gaseous OsH, name: osmium monohydride
functional: binary-encounter-Bethe (BEB) theory on G0W0 levels//ωB97X-D3(BJ)
remark: not checked against measurements
electron-impact total ionization cross section (TICS) at 50 eV: 8.03 Å²
electron-impact total ionization cross section (TICS) at 70 eV: 8.04 Å²
electron-impact total ionization cross section (TICS) at 100 eV: 7.57 Å²
electron-impact total ionization cross section (TICS) at 200 eV: 5.83 Å²
electron-impact total ionization cross section (TICS) at 500 eV: 3.37 Å²
electron-impact total ionization cross section (TICS) at 1000 eV: 2.03 Å²

theta-aluminium oxide (C2/m), N_O defect, oxygen site having 3 aluminum neighbours, mean distance 1.79 Å, excess of spin-up over spin-down worth 0 μB at charge +1 and 1 μB at charge 0
functional: HSE06
remark: a lower electronic state was found; such values missed their lab check
ΔE_rel at q = +1, initial geometry q = 0: 2.02 eV
dimensionless Huang–Rhys coupling constant S for the defect relaxing in charge state +1 from its charge 0 geometry: 23
effective phonon energy at charge +1, +1/0 configuration coordinate: 83 meV
ΔE_rel at q = 0, initial geometry q = +1: 4.53 eV
dimensionless Huang–Rhys coupling constant S for the defect relaxing in charge state 0 from its charge +1 geometry: 99
effective phonon energy at charge 0, +1/0 configuration coordinate: 44 meV

gaseous PtI, name: platinum monoiodide
functional: G0W0@ωB97X-D3(BJ)//ωB97X-D3(BJ)
remark: not checked against measurements
binding energy of occupied level 1 counted down from the HOMO, degenerate levels counted once: 8.8 eV
binding energy of occupied level 2 counted down from the HOMO, degenerate levels counted once: 9.5 eV
binding energy of occupied level 3 counted down from the HOMO, degenerate levels counted once: 9.8 eV
binding energy of occupied level 4 counted down from the HOMO, degenerate levels counted once: 10.3 eV
binding energy of occupied level 5 counted down from the HOMO, degenerate levels counted once: 11.1 eV
binding energy of occupied level 6 counted down from the HOMO, degenerate levels counted once: 11.3 eV

amorphous In-Zn mixed oxide with a molar In-to-Zn ratio of 1:5, O atom (neighbours Zn at 1.89 Å (which has 3 O), Zn at 1.95 Å (4 O), Zn at 2.10 Å (5 O), In at 2.19 Å (5 O)), quenched sample no. 6, free of defects, convolved with a 1 eV broadening function, energies calibrated on the observed peak of ZnO
functional: LAK with a full core hole on r2SCAN geometries
remark: not checked against measurements; a learned potential made the glass
O K-edge absorption cross section at the 1st of 4 peaks: 0.88 Mb
σ_abs at O K-edge peak 2 of 4: 0.87 Mb
peak absorption cross section σ_peak at the oxygen K edge (3rd peak out of 4): 0.74 Mb
O K-edge XAS peak cross-section (peak 4 of 4): 0.64 Mb

initially bare Si(100), with buckled dimers (p(2×2)), after adsorbing 5.1 I per nm², removal of one surface atom as SiI2(g), 1.18 nm² cell
functional: RPBE//r2SCAN+rVV10
remark: not checked against measurements; an upper bound
lowest removal energy found among the sites, with any ligands supplied by the surface: 3.57 eV

fluorinated hexagonal (wurtzite) ZnO(10-10) with a surface F density of 11.9 nm⁻², C atom (in C3H9Si; bonded to 3 H and Si; one of 3 alike) of reacted SiMe3Cl (split into C3H9Si (on F) and Cl (on Zn)), areal coverage of 0.75 per square nanometer
functional: r2SCAN ΔSCF on r2SCAN+rVV10 geometries
remark: its lab check passed, but had no case like this; the surface is metastable, as it has a lower form; other products may be lower
EB(C 1s) (adsorbate-free surface E_vac = 0, calibrated to one experimental line): 289.98 eV

dissociation of adsorbed WO(C2H5)Cl3 into adsorbed WO(C2H4)Cl3 and H on W(110)
functional: harmonic transition-state theory on RPBE//rev-vdW-DF2
300 °C reverse rate constant per site at unit coverages, log10(k/s⁻¹): -2.1

boron nitride (BN) (F-43m), Mn_B defect, Δμi = 0 for all elements, relative to the elemental phases
functional: rev-vdW-DF2 with HSE06 band edges
remark: not checked against measurements
ΔHf (EF = E_VBM + Eg/2): 6.67 eV
energetically most favorable charge state, Fermi level halfway between VBM and CBM: 0.00 e

a-InGaZnO4 (cooling rate 3 K/ps), Zn atom (bonded to 4 O; 2.89 Å from the defect) at an O vacancy with one H 2.9 Å away (charge -1; as H on metal; the missing O was bonded to 3 In; the metals nearest to the vacant site are In at 1.9 Å, In at 1.9 Å, In at 2.0 Å, Zn at 2.9 Å and Ga at 3.5 Å)
functional: r2SCAN
remark: such values missed their lab check; a learned potential made the glass; metals trap two of the electrons, and in HSE06 such forms are almost never as stable as charge +1; includes a lasting rearrangement of the glass
electric quadrupole interaction constant C_Q(⁶⁷Zn): 18.9 MHz
electric field gradient asymmetry parameter: 0.73

IrCl on N-precovered Ir(111) (3.9 N/nm²), 1.03 nm² surface supercell
functional: RPBE//rev-vdW-DF2
remark: the same calculation in rev-vdW-DF2 missed its lab check on clean surfaces
E_form (ref. Ir(s), HCl(g), H2(g)): 0.65 eV
adsorption energy difference from the bare surface (positive if weaker): 0.55 eV

gaseous AlH2(nBu), name: butyldihydridoaluminium
functional: binary-encounter-Bethe (BEB) theory on G0W0 levels//ωB97X-D3(BJ)
remark: not checked against measurements
electron-impact total ionization cross section (TICS) at 10 eV: 0.0220 Å²
electron-impact total ionization cross section (TICS) at 12 eV: 0.536 Å²
electron-impact total ionization cross section (TICS) at 15 eV: 2.42 Å²
electron-impact total ionization cross section (TICS) at 20 eV: 6.27 Å²
electron-impact total ionization cross section (TICS) at 30 eV: 11.5 Å²
electron-impact total ionization cross section (TICS) at 50 eV: 15.3 Å²

adsorbate-free hexagonal La2O3(0001), surface O atom (bonded to O and 3 La; 2.3 Å below the adsorbate-free surface's top heavy atom; one of 2 alike) beside reacted H2O2 (split into 2 × OH (on La)), areal coverage of 0.83 per square nanometer
functional: r2SCAN on r2SCAN+rVV10 geometries
remark: other products may be lower
Bader charge on O in the ground state: -0.75 e
initial-state ΔBE(O 1s) range across like atoms (max − min): 0.06 eV

gas-phase abstraction Ir(Me-amd)(CO)2 + NH2 → Ir(CH3NC(CH3)NCH2)(CO)2 + NH3, Me-amd: N,N'-dimethylacetamidinate
functional: transition-state theory with Eckart tunneling on ωB97M-V//ωB97X-D3(BJ)
remark: not checked against measurements; overstated, as the saddle lies below the reactants
decadic logarithm of the fraction of reactive collisions in the infinite-pressure limit at 100 °C: -4.4
decadic logarithm of the fraction of reactive collisions in the infinite-pressure limit at 200 °C: -4.6
decadic logarithm of the fraction of reactive collisions in the infinite-pressure limit at 300 °C: -4.7
decadic logarithm of the fraction of reactive collisions in the infinite-pressure limit at 400 °C: -4.8

reactant complex of the gas-phase reaction CoCp(CO)2 + Si(OH)(OSiH3)3 → Co(OH)(CO)2 + Si(OSiH3)3(cyclo[CHCHCHCHCH]), singlet; second reactant: a molecular model of a lone silanol; surface modeled: silica
functional: PBE0-D3(BJ)//ωB97X-D3(BJ)
remark: not checked against measurements
ΔH(298 K) relative to separated reactants: -34.3 kJ mol⁻¹

β-gallia (C2/m), Li_Ga-Zr_Ga complex, charge +1, spin 1, on the Ga site with 4 O at a mean 1.84 Å and the Ga site with 6 O at a mean 2.00 Å, about C1 symmetry, nucleus: Ga with 4 O at 1.81 to 1.89 Å, 3.54 Å from the atom with the most spin
functional: DD-PBE0 on HSE06 geometries
net spin within the atom's Voronoi cell: -0.006 electrons

the reactant complex of the gas-phase ligand exchange TiH3I + AlH3 → TiH4 + AlH2I, singlet
functional: ωB97M-V//ωB97X-D3(BJ)
remark: not checked against measurements
ΔH(298 K) relative to separated reactants: -181.0 kJ mol⁻¹